Within r2SCAN, an O atom (bonded to 1 In and 3 Zn; to 1 In and 2 Zn without the defect; 2.89 Å from the defect) at interstitial H (charge -1; as a hydroxyl; nearest metals Zn at 2.2 Å, Zn at 2.4 Å, In at 2.8 Å, Ga at 2.9 Å and Zn at 3.1 Å) in amorphous form of InGaZnO$_4$ (remark: such values missed their lab check; a learned potential made the glass; metals trap two of the electrons, and in HSE06 such forms are almost never as stable as charge +1; includes a lasting rearrangement of the glass; the sign means little, as η is near 1) is found to have a quadrupole coupling C_Q of ¹⁷O of 2.34 MHz and a field-gradient asymmetry η of 0.94.